First-principles data

GST-225 [No. 8] / PBE / a-axis lattice constant 13.67 Å / cell parameter along the b axis 6.118 Å / c-axis lattice parameter 9.649 Å / D_calc 5.888 g/cc / mean distance to the closest neighbouring atom 2.852 Å / cell angle beta (conventional cell) 134.1 deg; vs measured: Ge2Sb2Te5 (trigonal, P-3m1): density = 6.35 g/cm³ (single crystal, X-ray density)
(100)-oriented NbW2Mo3 surface [No. 12], 14.2 Å film / r²SCAN / mean distance to the closest neighbouring atom 2.679 Å / slab thickness d between the centres of the outermost atoms 12.55 Å / shortest interatomic contact 2.558 Å
ordered Ga0.5Al0.5N, slab cut parallel to the (11-20) plane, about 8 Å thick, with In for the outermost Ga / LDA / valence band maximum below the vacuum level 5.52 eV
cubic Laves phase NbCr2, substitutional Ta on the Nb site, 1 in 8 / AM05 (remark: doubtful) / N(E) within ~0.4 eV of E_F 1.029 states/eV per atom